First-principles data

formula, symmetry, system, theory, remark, net spin on the atom (in its Voronoi cell) [electrons], net s spin on the atom (in its PAW sphere) [electrons], net p spin on the atom (in its PAW sphere) [electrons], net d spin on the atom (in its PAW sphere) [electrons]
diamond cubic Si, #227, "Sb–vacancy pair (SbSi–VSi), charge 0, spin 1/2, about Cs symmetry, nucleus: Si with 3 Si at 2.36 to 2.50 Å, 3.67 Å from the atom with the most spin, mean of 2 alike", HSE06, the ground state is unsure, 0.020, 0.001, 0.002, 0.002
4H-SiC, -, "H-H pair (H_i–H_i), 4H polytype, charge -1, spin 1/2, about C1 symmetry, nucleus: Si with 1 H at 1.81 Å and 4 C at 1.89 to 1.94 Å, 3.88 Å from the atom with the most spin", HSE06, this charge is never the stable one, 0.026, 0.007, 0.013, 0.002